First-principles data

Mo2 O7 Y2 (space group I41/a, no. 88) / r2SCAN+U / mean on site force constant (Y) 180 N/m / mean on site force constant (Mo) 420 N/m / mean on site force constant (O) 196 N/m
Co7 Ge6 Ti4 (space group Im-3m, no. 229) / r²SCAN / mean on site force constant (Ti) 123 N/m / mean on site force constant (Co) 177 N/m / mean on site force constant (Ge) 205 N/m
potassium metathiosilicate (space group C2/m, no. 12) / r2SCAN+rVV10 / mean on site force constant (K) 30 N/m / mean on site force constant (Si) 312 N/m / mean on site force constant (S) 137 N/m
lead fluoride sulfate (space group C2/c, no. 15) / r²SCAN / mean on site force constant (Pb) 86 N/m / mean on site force constant (S) 1168 N/m / mean on site force constant (O) 334 N/m / mean on site force constant (F) 50 N/m
ZnFeCrO4 spinel (space group Imma, no. 74) / r2SCAN+U / mean on site force constant (Zn) 163 N/m / mean on site force constant (Fe) 248 N/m / mean on site force constant (Cr) 363 N/m / mean on site force constant (O) 220 N/m
Mn1 O5 V2 (space group Cmcm, no. 63) / r2SCAN+U / mean on site force constant (Mn) 181 N/m / mean on site force constant (V) 381 N/m / mean on site force constant (O) 206 N/m
SrAl2S4 (space group Cccm) / r²SCAN / mean on site force constant (Sr) 59 N/m / mean on site force constant (Al) 215 N/m / mean on site force constant (S) 145 N/m
4H-barium manganese trioxide / r2SCAN+U / mean on site force constant (Ba) 118 N/m / mean on site force constant (Mn) 402 N/m / mean on site force constant (O) 181 N/m
MgMo2O7 (space group P21/c) / r²SCAN / mean on site force constant (Mg) 155 N/m / mean on site force constant (Mo) 976 N/m / mean on site force constant (O) 284 N/m
hexagonal lanthanum orthophosphate / r²SCAN / mean on site force constant (La) 194 N/m / mean on site force constant (P) 1015 N/m / mean on site force constant (O) 324 N/m
lead monoxide (space group Pmn21, no. 31) / r2SCAN+rVV10 / mean on site force constant (Pb) 137 N/m / mean on site force constant (O) 108 N/m
Co1 Cs2 F6 Na1 (space group C2/m, no. 12) / r2SCAN+U / mean on site force constant (Cs) 40 N/m / mean on site force constant (Na) 63 N/m / mean on site force constant (Co) 355 N/m / mean on site force constant (F) 86 N/m
BaHo2PdO5 (space group P4/mbm) / r²SCAN / mean on site force constant (Ba) 98 N/m / mean on site force constant (Ho) 220 N/m / mean on site force constant (Pd) 406 N/m / mean on site force constant (O) 173 N/m
AlSiTe (space group R-3m) / r2SCAN+rVV10 / mean on site force constant (Al) 148 N/m / mean on site force constant (Si) 182 N/m / mean on site force constant (Te) 122 N/m
Ge2 La6 Ni1 S14 (space group P3, no. 143) / r²SCAN / mean on site force constant (La) 117 N/m / mean on site force constant (Ni) 60 N/m / mean on site force constant (Ge) 269 N/m / mean on site force constant (S) 114 N/m
Al2 As3 In1 (space group Cc, no. 9) / r2SCAN+rVV10 / mean on site force constant (In) 140 N/m / mean on site force constant (Al) 158 N/m / mean on site force constant (As) 170 N/m